Calculated properties

## low-density amorphous InGaZnO₄ (5.24 g/cm³), Ga atom (bonded to 4 O; 3.73 Å from the defect) at interstitial H (charge +1; as a hydroxyl; nearest metals Ga at 2.4 Å, Zn at 2.5 Å, Ga at 2.7 Å, Ga at 3.4 Å and Zn at 3.5 Å)
r2SCAN results
remark: not checked against measurements; a learned potential made the glass; without the cell's charged background, about 0.2 eV higher per unit of positive charge; with the core hole its sign may differ
initial-state Ga 1s binding-energy shift (relative to its element's mean in the defect-free film): 0.44 eV
initial-state Ga 1s binding-energy shift (relative to the same atom without the defect): 0.00 eV